DFT results

Compound, Space group, Method, Result
tetragonal Gd2MgPd2, "P4/mbm, tetragonal", DFT (PBE), bulk modulus 70 GPa
tetragonal Ba8Ni2Cd7, "I4/mmm, tetragonal", r2SCAN meta-GGA, volume 35.1 Å³/atom
trigonal ordered CdTe0.5Se0.5, "P3m1, trigonal", rev-vdW-DF2, volume 32.1 Å³/atom
tetragonal ThNb4C4, "I4/m, tetragonal", r2SCAN meta-GGA, computed band gap 0.00 eV
cubic Lu2MgSe4, "Fd-3m, cubic", DD-RSH-CAM with spin-orbit coupling, computed excess of the least direct gap over the band gap by DD-RSH-CAM 0.00 eV
hexagonal ZrCuSn, "P6_3mc, hexagonal", r2SCAN meta-GGA, volume 18.8 Å³/atom
KSrRuO4, P4/nmm, r2SCAN meta-GGA, density 4.93 g/cm³; energy above competing phases -30 meV/atom; cohesive energy 4.84 eV/atom
orthorhombic KAgSe2, "Pmmm, orthorhombic", r2SCAN meta-GGA, volume 29.5 Å³/atom
tetragonal Tl2MnGeTe4, "I-42m, tetragonal", r²SCAN+rVV10, magnetic moment 0.00 μB/atom
LiCoPdF6, C2/m, r2SCAN meta-GGA, density 4.61 g/cm³; energy above competing phases 45 meV/atom; cohesive energy 3.87 eV/atom
Gd2IrAu3Ga4, P4mm, r2SCAN meta-GGA, density 11.77 g/cm³; cohesive energy 4.36 eV/atom; states at Fermi level 0.48 per eV per atom
trigonal Rb2O, "P-3m1, trigonal", r²SCAN+rVV10, bulk modulus 11 GPa
Rb2Ba2Te3, I213, r2SCAN meta-GGA, electronic permittivity 4.97
monoclinic SrBr2, "P2_1/c, monoclinic", HSE06 hybrid DFT, computed band gap 5.70 eV
tetragonal LaScIr, "P4/nmm, tetragonal", DFT (PBE), magnetic moment 0.00 μB/atom
rhombohedral K3Sb2Te3, "R3, rhombohedral", r²SCAN+rVV10, formation energy -0.72 eV/atom